Calculated properties

| formula | space group | method | remark | result |
|---|---|---|---|---|
| La2CuZrO6 | P21/m, monoclinic | DFT-HSE06 | - | largest absolute integrated magnetization in any Cu atomic sphere 0.70 Bohr magnetons |
| CdCoBr4 | C2221, orthorhombic | DFT-HSE06 | - | largest absolute integrated magnetization in any Co atomic sphere 2.62 Bohr magnetons |
| Na4Mn2O5 | Fddd, orthorhombic | DFT-HSE06 | - | largest absolute integrated magnetization in any Mn atomic sphere 3.26 Bohr magnetons |
| Y5Re2O12 | C2/m, monoclinic | DFT-HSE06 | - | largest absolute integrated magnetization in any Re atomic sphere 0.24 Bohr magnetons |
| Ba2SmReO6 | Fm-3m, cubic | DFT-HSE06 | 4f moments left out | largest absolute integrated magnetization in any Re atomic sphere 0.91 Bohr magnetons |
| K3Na3NiF8 | R-3m, rhombohedral | DFT-HSE06 | - | largest absolute integrated magnetization in any Ni atomic sphere 1.76 Bohr magnetons |
| CsSrMnI6 | P1, triclinic | DFT-HSE06 | - | largest absolute integrated magnetization in any Mn atomic sphere 4.56 Bohr magnetons |
| Cu2SbF8 | C2/m, monoclinic | DFT-HSE06 | - | largest absolute integrated magnetization in any Cu atomic sphere 0.44 Bohr magnetons |